First-principles data

reactant complex (RC) for the ligand-exchange reaction W(CH$_3$)$_2$F$_4$ + Al(CH$_3$)$_3$ → W(CH$_3$)$_3$F$_3$ + Al(CH$_3$)$_2$F in the gas phase, spin multiplicity 1 by PBE0-D3(BJ)//ωB97X-D3(BJ) (remark: not checked against measurements) → relative enthalpy at 298 K (vs. separated reactants) -51.3 kJ mol⁻¹
reactant complex (RC) for the ligand-exchange reaction RuHCl(CO)$_3$ + BH$_3$ → RuH$_2$(CO)$_3$ + BH$_2$Cl in the gas phase, spin multiplicity 1 by PBE0-D3(BJ)//ωB97X-D3(BJ) (remark: not checked against measurements) → relative enthalpy at 298 K (vs. separated reactants) -70.0 kJ mol⁻¹
product complex in the Ta(CH$_3$O)$_4$(HCHO) + NH$_3$ abstraction channel of the gas-phase Ta(CH$_3$O)$_5$ + NH$_2$ reaction, multiplicity: doublet by PBE0-D3(BJ)//ωB97X-D3(BJ) (remark: not checked against measurements) → relative enthalpy at 298 K (vs. separated reactants) -130.9 kJ mol⁻¹
the reactant complex of the gas-phase abstraction Cu(iPr-amd) + Cl → Cu(CH3CH(CH3)NC(CH2)NCH(CH3)CH3) + HCl, doublet; iPr-amd: N,N'-diisopropylacetamidinate by r²SCAN-D4//ωB97X-D3(BJ) (remark: not checked against measurements) → relative enthalpy at 298 K (vs. separated reactants) -378.4 kJ mol⁻¹
the product complex of the gas-phase ligand exchange Mo(CH3)3Cl2 + Al(CH3)3 → Mo(CH3)4Cl + Al(CH3)2Cl, doublet by PBE0-D3(BJ)//ωB97X-D3(BJ) (remark: not checked against measurements) → relative enthalpy at 298 K (vs. separated reactants) -94.5 kJ mol⁻¹
reactant complex (RC) for the ligand-exchange reaction SiHCl$_2$CH$_3$ + Al(CH$_3$)$_3$ → SiHCl(CH$_3$)$_2$ + Al(CH$_3$)$_2$Cl in the gas phase, spin multiplicity 1 by PBE0-D3(BJ)//ωB97X-D3(BJ) (remark: not checked against measurements) → relative enthalpy at 298 K (vs. separated reactants) -27.8 kJ mol⁻¹
gas-phase adduct of MoI$_4$ with H$_2$O$_2$ preceding protonolysis to Mo(OOH)I$_3$ and HI, triplet state by PBE0-D3(BJ)//ωB97X-D3(BJ) (remark: not checked against measurements) → relative enthalpy at 298 K (vs. separated reactants) -44.2 kJ mol⁻¹
an intermediate of the gas-phase ligand exchange RhCl3 + Al(N(CH3)2)3 → Rh(N(CH3)2)Cl2 + Al(N(CH3)2)2Cl, singlet, with both the old and the new bonds by PBE0-D3(BJ)//ωB97X-D3(BJ) (remark: not checked against measurements; a ground state's spin is unsure) → relative enthalpy at 298 K (vs. separated reactants) -359.0 kJ mol⁻¹
product complex of the gas-phase ligand exchange Sc(N(CH3)2)3 + Al(CH3)3 → Sc(N(CH3)2)2(CH3) + Al(N(CH3)2)(CH3)2, spin multiplicity 1 by r²SCAN-D4//ωB97X-D3(BJ) (remark: not checked against measurements) → relative enthalpy at 298 K (vs. separated reactants) -221.0 kJ mol⁻¹
gas-phase adduct of Nb(CH$_3$O)$_5$ with N$_2$H$_4$ preceding protonolysis to Nb(NH$_2$NH)(CH$_3$O)$_4$ and CH$_3$OH, spin multiplicity 1 by PW6B95-D3(BJ)//ωB97X-D3(BJ) (remark: not checked against measurements) → relative enthalpy at 298 K (vs. separated reactants) -65.9 kJ mol⁻¹
reactant complex of the gas-phase protolysis WOF4 + (CH3)2NNH2 → WO(CH3N(CH3)NH)F3 + HF, singlet by PW6B95-D3(BJ)//ωB97X-D3(BJ) (remark: not checked against measurements) → relative enthalpy at 298 K (vs. separated reactants) -104.0 kJ mol⁻¹
reactant complex of the gas-phase reaction Al(CH3CH(CH3)O)(CH3)2 + Si(OH)3(Si(OH)3) → Al(CH3CH(CH3)O)(Si(OH)3)(CH3) + Si(OH)3(CH3), singlet; second reactant: a molecular model of an oxygen vacancy, which is an Si-Si bond; surface modeled: silica by r²SCAN-D4//ωB97X-D3(BJ) (remark: not checked against measurements) → relative enthalpy at 298 K (vs. separated reactants) -126.6 kJ mol⁻¹